Q: What does HSE06 give for Ba_Al in yttrium aluminum garnet (Y3Al5O12) (at the 24d position, 4 × O at ⟨d⟩ = 1.77 Å) (remark: a charge may not be stable; the host's gap may be too narrow; not checked against measurements)?
A: The charge-state transition level (+1/-1) referenced to the VBM is 2.01 eV and the charge-state transition level (+1/-1) under the CBM is 4.28 eV.

Q: What does r2SCAN+rVV10 give for the band of the Mo-O stretch of O bonded to Mo (one mode per cell) at the reacting site after the step MoO2Cl2 → MoOCl2* + O* on adsorbate-free Cu(111) (0.9 nm² surface cell) (remark: the product may have lower forms)?
A: The mean bond length ⟨r⟩ of the stretching bonds is 1.661 angstrom and the bond-parallel Cartesian force constant k∥ between the two bonded atoms is 50.4 eV/Å².

Q: What does r2SCAN + Landauer transport give for Co occupying Al sites at a symmetric tilt boundary in CsCl-type NiAl (Σ = 5, boundary plane (210), tilt axis [001]) (GB solute coverage = 1.36 atoms nm⁻²) (remark: this method missed its lab check on pure metals' clean boundaries; what a magnetic solute adds depends strongly on the functional; the functionals differ on the solute's moment; may not be converged)?
A: The spin-up areal resistance is 1.73 fΩ m² and the specific resistance of the spin-down channel is 1.82 fΩ m².

Q: What does PBEsol on HSE06 geometries give for Na_Mg–V_O in rocksalt magnesia (charge 0, spin 1/2, about C4v symmetry, nucleus: Na with 5 O at 2.21 to 2.22 Å, part of the defect, 4.27 Å from the atom with the most spin)?
A: The ²³Na NQCC is 4.13 MHz and the Voronoi spin population of the atom is 0.103 electrons.

Q: What does HSE06 (partly with r2SCAN force constants) + T-matrix and Boltzmann transport give for Ru on Si's site in 4H-SiC [P63mc] (4H polytype, hexagonal (h) Si site, charge +1, 1 unpaired electron, no free-carrier scattering, 1e20 defects/cm³, averaged over directions) (remark: the same calculation in r2SCAN missed its lab check on dopants that give free carriers; the defect's scattering is probably a little low; leaves out scattering by the defect's spin or reorientation; rough, as its electronic state depends on the k-points; the force constants are rough)?
A: The LTC at room temperature with the defect modelled solely by changes in interatomic force constants is 318 W/(m K).

Task: estimate the r2SCAN+rVV10 result for an N atom (bonded to 2 C, and to Ga of the surface) of intact adsorbed pyridine on clean β-Ga2O3(010) surface (at a coverage of 0.73/nm²) (remark: the surface is metastable, as it has a lower form).
Answer: min. N-C bond distance 1.33 angstrom, longest N–C bond length 1.35 angstrom, adsorbate–substrate bond distance d(N–Ga) 2.02 angstrom and z − z(top heavy atom of the adsorbate-free surface) 1.5 angstrom

Task: estimate the harmonic transition-state theory on r2SCAN+rVV10//rev-vdW-DF2 result for the reaction TiCpCl3* → TiCl3* + (Cp)* on Al-terminated γ-TiAl(110) precovered with 3.7 CH3CH(CH2)CH3 per nm² (supercell area of 1.37 nm²) (remark: the same calculation in rev-vdW-DF2 missed its lab check on clean surfaces' barriers; the surface itself rearranges; the layer rearranges into a higher form than its reference, and a lower one may exist; may include a further rebuilding of the surface; no saddle, and the path may rise further; the slab's lower magnetic state isn't used; may be too fast, as any rise to the separated fragments isn't counted).
Answer: log10 of the forward rate constant in s⁻¹ at 200 °C -5.5, log10 of the forward rate constant in s⁻¹ at 300 °C -2.5, log10 of the forward rate constant in s⁻¹ at 400 °C -0.3 and log10 of the reactive sticking coefficient at 300 °C, neglecting site blocking by the layer -15.3

Task: estimate the r2SCAN+rVV10 result for the band of the symmetric C-H stretch of CH3 bonded to Si (3 modes per cell) at the reacting site after the step O-H* + SiMe3(NMe2) → O-SiMe3* + HNMe2 on α-cristobalite SiO2(101) with 4.9 single silanols per nm² (1.6 nm² cell) (remark: the product may have lower forms).
Answer: mean bond length ⟨r⟩ of the stretching bonds 1.095 angstrom and bond-parallel Cartesian force constant k∥ between the two bonded atoms 30.0 eV/Å²

Q: What does CCSD(T)//ωB97X-D3(BJ) give for the gas-phase ligand-exchange reaction Ti(CH3)Cl3 + BCl3 → TiCl4 + BCl2CH3 (remark: not checked against measurements; its basis overbinds saddles with such heavy atoms, so the barrier is probably too low)?
A: The singlet TS enthalpy relative to isolated reactants (T = 298 K) is 73.6 kJ/mol.

Q: What does HSE06-D3(BJ) on r2SCAN+rVV10 geometries give for a parallel two-layer stack with GaSe (AbbA) below and CdCl2 (BcA) above (bottom-up stacking notation, uppercase anions, strained into a commensurate 1×1 cell) (remark: not checked against measurements)?
A: The electrostatic potential step Δφ across the slab (vacuum above minus below) is 64.1 mV.

Task: estimate the r2SCAN molecular dynamics result for the recoil ejection of Zr from the surface of m-ZrO2(-111) surface, modified from bare by replacing O with 2 Cl (3.0 nm⁻²) (kick along the outward normal to the Zr atom, which has 4 Zr-O and 2 Zr-Cl bonds to the surface and lies 2.35 Å below the highest atom, 1.33 nm² cell at 0 K, one trajectory after a recoil of 20.5 eV, the departing fragment being the kicked atoms with any ligands that hung on them, less any that have broken away) (remark: may be off, as the trajectory didn't conserve energy well).
Answer: Δz of the departing fragment at 112.32 fs 3.51 angstrom, Δz of the departing fragment at 172.08 fs 4.02 angstrom, Δz of the departing fragment at 208.84 fs 4.52 angstrom, Δz of the departing fragment at 244.15 fs 5.03 angstrom and Δz of the departing fragment at 285.1 fs 5.52 angstrom

Task: estimate the rev-vdW-DF2 result for the band of the symmetric C-H stretch of CH3 bonded to Si (9 modes per cell) on silicon (111) surface terminated with one CH3 group per outermost atom (1.2 nm² surface cell) (remark: not checked against measurements).
Answer: per-cell infrared absorption intensity for light polarized normal to the surface 26 km/mol

Task: estimate the HSE06 on r2SCAN+rVV10 geometries result for polar orthorhombic Hf0.5Zr0.5O2 (space group 29) with cation-site Ba at 3.12% and compensating O vacancies on 1.56% of the O sublattice ((001) film, +2% biaxial strain, Zr16Hf15BaO63 SQS cell, homogeneous polarization switching via the tetragonal phase) (remark: not checked against measurements; the tetragonal structure is no minimum here, so the path may pass by others).
Answer: ferroelectric switching barrier 40.9 meV per formula unit

Q: What does r2SCAN give for a Ga atom (bonded to 5 O; 3.98 Å from the defect) at interstitial H (charge -1; as a hydroxyl; nearest metals Zn at 2.3 Å, Ga at 2.3 Å, Ga at 2.4 Å, Ga at 2.7 Å and Ga at 3.0 Å) in amorphous Ga-Zn oxide (Ga:Zn = 5:1) (remark: not checked against measurements; a learned potential made the glass; metals trap two of the electrons; includes a lasting rearrangement of the glass; without the cell's charged background, about 0.2 eV higher per unit of positive charge; with the core hole its sign may differ)?
A: The initial-state gallium 1s core-electron binding energy minus its mean value in the film without defects is -0.24 eV and the defect-induced initial-state shift in the Ga 1s binding energy of the same atom is -0.08 eV.

Q: What does HSE06 ΔSCF on r2SCAN+rVV10 geometries give for an F atom (bonded to Hf of the surface) of reacted SF4 (split into F3S (with no bond to the surface) and F (on Hf)) on fluorinated (-111) surface of monoclinic HfO2 with 18.3 F atoms per nm² (at a coverage of 0.76/nm²) (remark: its lab check passed, but had no case like this; the surface is metastable, as it has a lower form; other products may be lower)?
A: The BE(F 1s) relative to E_vac of the surface prior to adsorption (single-line experimental calibration) is 691.46 eV.

Task: estimate the RPBE//rev-vdW-DF2 result for Ir(100) with adsorbed Ir(CH2CHCH) (remark: the same calculation in rev-vdW-DF2 missed its lab check).
Answer: formation energy with Ir(s), CH4(g) and H2(g) as reference states 3.40 eV